{"formula": "Rh2Pt3", "sg": "I4/mmm", "xc": "r2SCAN", "G-modulus [GPa]": 104, "E-modulus [GPa]": 275}
{"formula": "Sr3Si2As4", "sg": "C2/c", "xc": "r2SCAN", "net magnetization [μB per atom]": 0.00}
{"formula": "K2SrNb2O7", "sg": "I4/mmm", "xc": "r2SCAN+rVV10", "calculated E_g [eV]": 1.93}
{"formula": "CaRh6Si4", "sg": "P-6m2", "xc": "r2SCAN", "elongation of the Wulff shape": 1, "flatness of the equilibrium crystal habit": 1.076, "area fraction of the dominant facet family in the Wulff shape [%]": 44, "average surface energy of the equilibrium crystal shape [J m-2]": 1.96, "nanoparticle formation energy (size 5 nm) [eV atom⁻¹]": -0.740, "particle sphericity from the Wulff construction": 0.96}
{"formula": "Co16FeGe7O32", "sg": "Cm", "xc": "HSE06", "E_form [eV atom⁻¹]": -1.61}
{"formula": "SrGdBi", "sg": "I4/mmm", "xc": "LDA", "G-modulus [GPa]": 25, "E-modulus [GPa]": 62}
{"formula": "ErCuAs2", "sg": "P4/nmm", "xc": "r2SCAN", "remark": "4f moments left out", "net magnetization [μB per atom]": 0.00}
{"formula": "AgGaSnSe4", "sg": "I-4", "xc": "r2SCAN+rVV10", "net magnetization [μB per atom]": 0.00}
{"formula": "Sr2Pd7", "sg": "R-3m", "xc": "r2SCAN", "mass per unit volume [g cm⁻³]": 8.89, "signed distance to the hull of all other phases (positive above) [meV per atom]": -2, "energy of cohesion [eV atom⁻¹]": 4.07, "DOS at the Fermi level [per eV per atom]": 0.77}
{"formula": "Ag16CuZn7Sn8Te8S24", "sg": "Cm", "xc": "r2SCAN+rVV10", "E_form [eV atom⁻¹]": -0.37}
{"formula": "NaTaSe2", "sg": "P63/mmc", "xc": "r2SCAN+rVV10", "E_form [eV atom⁻¹]": -1.11}
{"formula": "Mg2HgS3", "sg": "Fdd2", "xc": "r2SCAN+rVV10", "mass per unit volume [g cm⁻³]": 4.08, "signed distance to the hull of all other phases (positive above) [meV per atom]": 56, "energy of cohesion [eV atom⁻¹]": 3.42}